Formula, Symmetry, System, Theory, Result
orthorhombic palladium monosilicide, -, -, SOGGA, density of electronic states g(E) within roughly 0.4 eV on either side of the Fermi level 0.284 states/eV per atom
Ta₃InB₂, P6₃/mmc, "Mo_Ta defect (3-fold site), 1-in-18 replacement", DFT-PBEsol, density of electronic states g(E) within roughly 0.4 eV on either side of the Fermi level 0.304 states/eV per atom
ScHfZnIn, P4mm, "Hg_Zn defect, 1-in-8 replacement", optPBE-vdW, density of electronic states g(E) within roughly 0.4 eV on either side of the Fermi level 0.820 states/eV per atom
W₁₃Cr₃, Amm2, -, DFT-r2SCAN, density of electronic states g(E) within roughly 0.4 eV on either side of the Fermi level 0.509 states/eV per atom
Rh₄NiZnIn₂, P4/mmm, "V_In⁰ defect (site 1 of 2), supercell of 32 atoms", r2SCAN+rVV10, density of electronic states g(E) within roughly 0.4 eV on either side of the Fermi level 0.579 states/eV per atom; spin polarization near EF -29.89 %; net spin magnetic moment per cell 9.385 μB; largest local magnetic moment (spin contribution) 1.161 μB
ScHf2NiCu2Al3, Amm2, "neutral Sc vacancy, 36-atom cell", DFT-r2SCAN, density of electronic states g(E) within roughly 0.4 eV on either side of the Fermi level 0.598 states/eV per atom
B2 cobalt aluminide, Pm3̄m, "In_Al defect, 1-in-16 replacement", OFR2, density of electronic states g(E) within roughly 0.4 eV on either side of the Fermi level 0.513 states/eV per atom
Ta₂WSi₂, P4/mbm, "V_W⁰ defect, supercell of 30 atoms", MS1, density of electronic states g(E) within roughly 0.4 eV on either side of the Fermi level 0.526 states/eV per atom
TiMoCN, P3, "V_N⁰ defect, supercell of 36 atoms", r2SCAN+SOC, density of electronic states g(E) within roughly 0.4 eV on either side of the Fermi level 0.387 states/eV per atom
Ta₃Al, Pm3̄n, "Nb_Ta defect, 1-in-24 replacement", r2SCAN+rVV10, density of electronic states g(E) within roughly 0.4 eV on either side of the Fermi level 1.124 states/eV per atom
Pt₂CuAl, P4/mmm, "Ag_Al defect, 1-in-8 replacement", DFT-r2SCAN, density of electronic states g(E) within roughly 0.4 eV on either side of the Fermi level 0.253 states/eV per atom
HfTi₇Zn₄N₄, C2/m, two solute atoms near each other, DFT-HSE06, density of electronic states g(E) within roughly 0.4 eV on either side of the Fermi level 0.341 states/eV per atom